Calculated properties

compound & symmetry & system & theory & result \\
\hline
W$_2$B (tungsten hemiboride) & #140 & [100] axis strained uniaxially by +1.5% & HSE & near-Fermi-level density of states (DOS, window half-width ≈ 0.2 eV) 0.431 states/eV per atom; energy difference ΔE with respect to the unstrained lattice 3.753 meV per atom; uniaxial tensile stress (negative in compression) 6.703 GPa \\
Hf$_3$RuZn$_2$ & #123 & - & PET-OMAD-S (machine-learned potential) & elastic stiffness coefficient c$_{44}$ 76.06 GPa; VRH Poisson's ratio 0.319; longitudinal sound velocity v$_l$ (polycrystalline) 4.100 km s⁻¹; v$_t$ (polycrystal) 2.114 km s⁻¹; Debye temperature from elastic wave velocities 273.2 K \\
CaRh$_2$GaSi & #107 & at 5 gigapascals & OFR2 & atomic volume 16.5 Å³/atom \\
Zn$_3$Ga$_2$O$_6$ & #160 & - & DFT-LDA & CBM effective mass 0.18 m₀ \\
MgSc$_2$GeO$_6$ & #148 & - & PET-OMat-S (machine-learned potential) & atomic volume 11.0 Å³/atom \\
MgSnN$_2$ (magnesium tin nitride) & #122 & [100] axis strained uniaxially by +1% & PBEsol on HSE06 bands + spin-orbit coupling & isotropic average of the electron mobility at T = 300 K 1033 cm2/V·s; electron mobility along the stress direction at 300 K 1039 cm2/V·s; mean transverse electron mobility (⊥ to the loading axis, 300 K) 1029 cm2/V·s \\
Cd$_4$Hg$_2$STe$_5$ & #156 & ε$_{biax}$ = +2% in the (0001) plane & M08-HX & calculated band-gap energy 2.56 eV \\
ZrAuCd$_2$ & #123 & - & GGA-PBEsol & heat of formation -0.23 eV/atom \\
Zr$_4$Mo$_4$Al$_3$Ga & #38 & ε$_{biax}$ = +2.4% in the (001) plane & HSE & near-Fermi-level density of states (DOS, window half-width ≈ 0.4 eV) 0.421 states/eV per atom; mean biaxial stress (tension positive) 7.104 GPa \\
Ti$_3$Mo & #74 & - & PET-OMAD-S (machine-learned potential) & heat of formation 0.01 eV/atom \\
full-Heusler NbRu$_2$Ga & - & - & PBEsol+DMFT & maximum long-time d-shell magnetic moment in the paramagnetic phase 0.042 μB; largest equal-time local magnetic moment of any d shell 1.469 μB; quasiparticle mass enhancement 1.053 \\
AgCuHgSnSe4 & I-4 & - & PET-OMAD-S (machine-learned potential) & heat of formation -0.23 eV/atom \\